First-principles data

## titanium monosilicide [Pnma], B in an interstitial position, under 1 bar each of B2H6 and H2, if no compound forms
r²SCAN+rVV10 on rescaled r²SCAN geometries results
remark: not checked against measurements
log₁₀ solubility of B (B/host atomic ratio) at 100 °C: -12.1
log₁₀ solubility of B (B/host atomic ratio) at 400 °C: -4.6

## glassy InGaZnO₄, O atom (of a hydroxyl; neighbours Zn at 1.96 Å (which has 4 O), Ga at 2.08 Å (5 O), Zn at 2.31 Å (5 O); H at 0.970 Å; 0.97 Å from the defect) at interstitial H (charge -1; as a hydroxyl; nearest metals Zn at 2.4 Å, Ga at 2.4 Å, Zn at 2.7 Å, In at 3.1 Å and In at 3.3 Å)
LAK ΔSCF on r²SCAN geometries results
remark: a learned potential made the glass; metals trap two of the electrons, and in HSE06 such forms are almost never as stable as charge +1; includes a lasting rearrangement of the glass; without the cell's charged background, about 0.2 eV higher per unit of positive charge
O 1s core-level binding energy shift relative to the O average in the defect-free film: 1.56 eV

## a-InGaZnO (In:Ga:Zn = 3:1:2), O atom (bonded to 2 In and 1 Zn; to 3 In and 1 Zn without the defect; 2.50 Å from the defect) at an O vacancy (charge +2; the missing O was bonded to 2 In and 1 Ga; nearest metals In at 2.3 Å, In at 2.4 Å, Ga at 2.6 Å, Zn at 3.4 Å and Ga at 3.5 Å)
LAK on r²SCAN geometries results
remark: such values missed their lab check; a learned potential made the glass
¹⁷O quadrupolar coupling constant C_Q: 4.59 MHz

## RuO₄ adsorbate on a clean RuO₂(110) substrate, coverage 0.85 per nm², intact
r²SCAN+rVV10 results
remark: the slab's magnetism is unchecked; the slab's magnetism is probably much exaggerated
Bader net charge on the adsorbed molecule or its fragments: -0.66 e
work function change upon adsorption: 0.58 eV
absolute net spin population of the adsorbate from Hirshfeld analysis: 0.79 μB

## (101) surface of α-cristobalite SiO₂ with 4.9 NH₂ groups per nm², band of the N-C stretch of CH2 bonded to C and N (mixed with the N-C stretch of CH3 bonded to N; skeletal bend at Hf bonded to five N; 2 modes per cell) at the reacting site after the step N-H* + Hf(NEtMe)4 → N-Hf(NEtMe)3* + HNEtMe, 1.6 nm² cell
rev-vdW-DF2 results
remark: one of several forms of this termination; the product may have lower forms
average interatomic distance in the bonds that stretch: 1.458 angstrom

## Mo(CH₂CHCHCH₂)(a) → Mo(CH₂CHCCH₂)(a) + H(a) on the Mo(110) facet
harmonic transition-state theory on rev-vdW-DF2 results
remark: this method missed its lab check on barriers
log10 of the forward rate constant in s⁻¹ at 200 °C: 5.3
log10 of the forward rate constant in s⁻¹ at 300 °C: 6.8
log10 of the forward rate constant in s⁻¹ at 400 °C: 7.8

## vapor-phase ligand metathesis of BBr₃ with Al(CH₃)₃ giving BBr₂CH₃ and Al(CH₃)₂Br
ωB97X-D3(BJ) results
activation entropy at 298 K and 1 bar relative to the separated reactants on the singlet surface: -175.6 J/(mol K)
zero-point energy of the singlet transition state relative to the separated reactants: 5.4 kJ/mol

## gaseous HfCl3, name: hafnium trichloride
ωB97X-D3(BJ) results
r(Hf-Cl) (center to ligand): 2.326 angstrom
Cl–Hf–Cl interatomic angle: 120 deg

## interstitially dissolved carbon at the asymmetric 70° boundary between (10 -6 -4 1) and (8 -6 -2 -9) facing planes in hcp ruthenium, site ranked 89 of 94 from the most stable by a learned potential, 0.99 solute atoms per nm²
r2SCAN results
nearest-neighbor C-Ru distance (shortest): 1.88 angstrom
Bader-analysis charge state of the carbon solute (negative = electrons gained): -0.75 e
C solute Voronoi volume: 9.7 Å³

## ligand exchange [VO(O₂)(OH)(H₂O)₃] + H₂O₂ → [VO(HO₂)(O₂)(H₂O)] + 3 H₂O in water, ligand, in any protonation state: peroxide
DLPNO-CCSD(T)/CBS//B3LYP-D4 plus ωB97M-V/SMD solvation with no outer waters results
remark: not checked against measurements, and ωB97M-V/SMD's mean absolute error on binding constants is 8.1 log units
base-10 logarithm of the equilibrium constant at 25 °C: 7.6

## Ge(111), with one H on each top Ge atom, etch step (*Ge)3GeH + H2O(g) + H2O(g) → (*Ge)2GeH(OH) + *GeH + H2O(g) (H2O breaking the Ge-Ge back bond, with a second H2O as the proton's relay), 1.25 nm² cell
r²SCAN+rVV10 results
remark: not checked against measurements
coadsorption energy E_coads of both reactant molecules (negative = bound): -0.54 eV
ΣE(isolated products) − ΣE(isolated reactants): 0.90 eV
reaction energy from separated reactants to adsorbed products: 0.62 eV
desorption energy E_des of the volatile product: 0.28 eV

## H transfer from adsorbed CH₃C to the Si/Ti-terminated C54-TiSi₂(131) surface (unit cell with a < b < c) to give CH₂C* and H*
harmonic transition-state theory on RPBE//rev-vdW-DF2 results
log10 of the forward rate constant in s⁻¹ at 200 °C: 7.3
log10 of the forward rate constant in s⁻¹ at 300 °C: 8.3
log10 of the forward rate constant in s⁻¹ at 400 °C: 8.9
log10 of the site-normalized backward rate constant in s⁻¹ at unit coverages, 300 °C: 9.6

## adsorbed iron cluster of 2 atoms on graphene, unreacted with the surface
r²SCAN+rVV10 results
remark: this method missed its lab check
energy of the heaped or upright form less the flat-lying form: -0.04 eV

## a-InGaZnO (In:Ga:Zn = 10:1:1), O atom (bonded to 3 In and 1 Zn; 3.35 Å from the defect) at an O vacancy holding one H (charge +1; as H on metal; the missing O was bonded to 3 In and 1 Zn; nearest metals In at 2.1 Å, In at 2.2 Å, Zn at 2.4 Å, In at 2.8 Å and In at 3.4 Å)
HSE06 on r²SCAN geometries results
remark: such values missed their lab check; a learned potential made the glass
¹⁷O quadrupolar coupling constant C_Q: 2.54 MHz

## elementary step CCCC* → CCC* + C* on Al₃Ti(110) with Al termination
rev-vdW-DF2 results
remark: this method missed its lab check; the surface itself rearranges
E_TS − E_IS, with the adsorbed reactant as initial state: 0.62 eV

## gaseous Li(dmae), name: (2-dimethylaminoethoxo)lithium
binary-encounter-Bethe (BEB) theory on Hartree-Fock orbitals with an ωB97M-V threshold results
remark: not checked against measurements
total electron ionization (EI) cross-section maximum: 16.2 Å²
electron energy E_max at peak ionization cross section: 78 eV

## a-GaZnO (Ga:Zn = 1:2), Ga atom (bonded to 4 O at 1.84 to 1.86 Å), defect-free, quenched sample 1
r²SCAN with semicore states results
remark: such values missed their lab check; a learned potential made the glass
⁷¹Ga quadrupole coupling C_Q (eQV_zz/h): 10.4 MHz

## boron replacing one molybdenum atom 1.2 Å beneath the silicon-terminated (10-11) face of hexagonal MoSi₂, B relaxes off the site
rev-vdW-DF2 results
remark: a host atom moved far off its site; metastable, as the impurity lies lower away from the site
signed vertical distance of B above the clean slab's top atoms: 0.07 angstrom
B displacement from the ideal lattice site: 2.28 angstrom
r(B–nearest Si): 1.98 angstrom
Bader charge on B: -1.45 e
maximal displacement magnitude among host atoms: 1.33 angstrom

## gaseous V(OH)4⁻, triplet, anion of: tetrahydroxovanadium
ωB97M-V//ωB97X-D3(BJ) results
remark: the singlet is spin-contaminated, so the true gap is probably about twice this
E(singlet) − E(triplet): 0.53 eV

## CCHCHCHCO adsorbed on the Pt(111) surface
RPBE//rev-vdW-DF2 results
remark: the same calculation in rev-vdW-DF2 missed its lab check
formation energy referenced to gas-phase CH₄, H₂O and H₂: 7.43 eV

## a free-standing (111) film of 5 cation layers cut from polar orthorhombic (Pca21) ZrO2, polar axis c, with 1 × (NH2⁻ added on the positive face and H⁺ added on the negative face) per 46 Å² cell
LDA on r²SCAN+rVV10 geometries results
remark: not checked against measurements
surface energy per unit area (mean of both faces, relative to the crystal and free NH3 at 0 K): 1.17 J/m²
ΔE vs. bulk m-phase (P21/c) and free NH₃ at 0 K: 374.1 meV per cation
polymorph energy of the bulk from which the slab was cut, measured from the monoclinic (P21/c) bulk: 40.1 meV per cation
adsorption energy ΔE_ads of NH₃ on the bare slab, normalized per pair of surface charges added (negative if stabilizing): -2.081 eV

## added hydrogen atom in amorphous Ir₄₅Ta₅₅, in one cell, at the highest saddle of the easiest endless path, with nearby atoms Ir 1.68, Ta 1.88, Ta 1.91 Å away, without zero-point energy
PBEsol on rescaled r²SCAN geometries results
remark: the same calculation in r2SCAN missed its lab check on diffusion barriers; for H in metallic glasses such barriers are mostly above the measured ones; a learned potential made the glass
E_a for permeation from H₂(g) per atom: 0.38 eV
diffusion energy barrier: 1.04 eV

## Cl replacing Ru at the coincidence heterointerface of RuAl(110) and the Ti-terminated (111) face of TiN, substituting on the most compressed Ru site, one solute atom per 1.64 nm², matched at 13:21 surface cells, rotated by 11.3°, TiN strained by 1.7% and -1.2%
r2SCAN results
remark: not checked against measurements; an idealized interface, with no sites tried inside the TiN
solute binding energy relative to a substitutional site in bulk RuAl, negative if bound: -0.13 eV

## YPd₂Sn [Fm-3m], r2SCAN structure
r²SCAN + Boltzmann transport with a constant mean free path results
remark: this method missed its lab check; the lattice has imaginary phonons at 295 K in one or more functionals
1/(e·abs(mean R_H)) at 295 K: 1.75 ×10²² cm⁻³
ratio of Hall mobility to mean free path (in nm) at 295 K: 2.50 cm2/V·s

## CsCl-type IrGa [Pm-3m]
PBEsol + Boltzmann transport with electron-phonon scattering results
remark: the same calculation in r2SCAN missed its lab check on Hall coefficients for a constant mean free path
ordinary Hall effect (OHE) coefficient at 295 K (weak field, negative for electrons): 1.20 ×10⁻¹⁰ m³/C
μ_Hall (T = 295 K, e-ph scattering only): 12 cm2/V·s

## gaseous NFBr2, name: dibromofluoroamine
ωB97X-D3(BJ) results
internuclear separation R(N–F): 1.394 angstrom
r(N-Br) (center to ligand): 1.895 angstrom
Br–N–Br interatomic angle: 109 deg
∠Br–N–F: 105 deg

## the gas-phase abstraction BBr3 + H → BBr2 + HBr
CCSD(T)//ωB97X-D3(BJ) results
remark: the same calculation in ωB97M-V missed its lab check on activation energies; its basis overbinds saddles with such heavy atoms, so the barrier is probably too low
ΔH‡(298 K) relative to separated reactants on the doublet surface: 72.0 kJ/mol

## the aqueous cleavage of the Ga-N bond of GaCl2(H2O)-NH2 (a cluster model of GaN) by HCl, 3 further explicit waters, etchant at 1 mol/L, its parts already together, a path on which the metal first binds the new group
r²SCAN-D4/SMD//B3LYP-D4 results
remark: this method missed its lab check; the metal has fewer neighbors than in many solids, so may react far more easily than its film; the metal may hold too few waters; ωB97M-V's barriers on metals are below measured ones
activation free energy at 25 °C (largest rise from the reactants or any earlier minimum): 43.7 kJ/mol
log10 of the pseudo-first-order Eyring rate constant per bond in s⁻¹ at 25 °C and 1 mol/L preassociated etchant: 5.1

## Rh(111)
PBEsol results
d-band center of surface-layer Rh relative to the Fermi level: -1.87 eV

## SnCl₄ on clean Si(100)-p(2×2) with buckled dimers, coverage 0.85 per nm², reacted: split into SnCl2 (on Si) and 2 × Cl (on Si), 2 Sn-Cl bonds opened
rev-vdW-DF2//r²SCAN+rVV10 results
remark: the same calculation in r2SCAN+rVV10 missed its lab check; other products may be lower
energy change on reactive adsorption of the gas-phase molecule (negative if exothermic): -5.17 eV

## B–Re pair (neutral atoms, isolated), lowest electronic state found, the interaction energy over the bare nuclei's repulsion
scalar-relativistic r²SCAN results
remark: not checked against measurements
interatomic screening function at 0.2 Å separation: 0.222
interatomic screening function at 0.25 Å separation: 0.169
interatomic screening function at 0.3 Å separation: 0.132
interatomic screening function at 0.35 Å separation: 0.105
interatomic screening function at 0.4 Å separation: 0.0832
interatomic screening function at 0.45 Å separation: 0.0666

## reaction WCl₃Br₂(g) → WCl₃Br(g) + Br(g)
r²SCAN-D4//ωB97X-D3(BJ) results
remark: not checked against measurements
bond strength (BDE, 0 K): 2.27 eV